Simulation summary

Within PBEsol, Sc3Zr (P-6m2) is found to have a density of states within about 0.2 eV of the Fermi energy of 1.836 states/eV per atom, an average Fermi velocity of 2.058 10⁵ m/s, an intraband plasma frequency ωp (isotropic average) of 3.583 eV, an in-plane Drude plasma frequency of 3.237 eV, a bare c-axis plasma frequency ωp,c of 4.191 eV and a direction-averaged ρλ of 9.832 10⁻¹⁶ Ω m². Within r2SCAN, TiPt2Se6 (P-3m1) (at 8 GPa) is found to have a density of states within about 0.2 eV of the Fermi energy of 0.245 states/eV per atom. Sc4PdAg (Cmmm) was studied in PBEsol, where its density of states within about 0.2 eV of the Fermi energy equals 1.726 states/eV per atom, its Voigt–Reuss–Hill shear modulus equals 25.15 GPa, its VRH-averaged elastic modulus E equals 67.81 GPa, its Poisson's ratio (Hill) equals 0.348, its polycrystalline longitudinal elastic wave velocity vl equals 4.496 km s⁻¹ and its polycrystalline transverse sound velocity equals 2.170 km s⁻¹. Within HSE06, D022 vanadium trialuminide (under biaxial strain of +1% in the (110) plane, other dimensions fixed) is found to have a density of states within about 0.2 eV of the Fermi energy of 0.143 states/eV per atom, a strain energy of 3.082 meV per atom and a mean in-plane normal stress in the tension-positive convention of 3.358 GPa. Within PBEsol, ScAgSi (P-6m2) is found to have a density of states within about 0.2 eV of the Fermi energy of 0.488 states/eV per atom, an average Fermi velocity of 4.940 10⁵ m/s, a Voigt–Reuss–Hill shear modulus of 62.32 GPa, a VRH-averaged elastic modulus E of 157.7 GPa, an elastic constant C11 of 222.5 GPa and an elastic constant C12 of 91.64 GPa. La3Ga2 (I4/mmm) was studied in MS0, where its density of states within about 0.2 eV of the Fermi energy equals 1.023 states/eV per atom. TaS2 (tantalum disulfide) (R-3m) (-2.4% strain along [1-100], no Poisson relaxation) was studied in LDA, where its density of states within about 0.2 eV of the Fermi energy equals 0.449 states/eV per atom, its average Fermi velocity equals 5.728 10⁵ m/s, its strain energy equals 6.573 meV per atom and its longitudinal stress in uniaxial tension (+) or compression (−) equals -4.644 GPa. Within PBEsol, Ge2SiC (Pmm2) is found to have a density of states within about 0.2 eV of the Fermi energy of 0.221 states/eV per atom, an average Fermi velocity of 9.263 10⁵ m/s, an intraband plasma frequency ωp (isotropic average) of 5.851 eV and a direction-averaged ρλ of 14.47 10⁻¹⁶ Ω m². NiAs-type AlAs (P63/mmc) was studied in HSE06, where its density of states within about 0.2 eV of the Fermi energy equals 0.148 states/eV per atom. Within SCAN+rVV10, CsAgAsCl6 (C2) (uniaxial strain ∥ [001]: +1%) (remark: doubtful: the average over energy may be far from the value at the Fermi level itself, and can even change the other way) is found to have a density of states within about 0.2 eV of the Fermi energy of 0.583 states/eV per atom. BaSn2 (Fd-3m) was studied in PBEsol+D3(BJ) (remark: doubtful), where its density of states within about 0.2 eV of the Fermi energy equals 0.529 states/eV per atom. ordered Ga1.5Al0.5NAs (Cm) (keeping the Ga3AlN2P2 lattice) was studied in SCAN+rVV10, where its density of states within about 0.2 eV of the Fermi energy equals 0.035 states/eV per atom.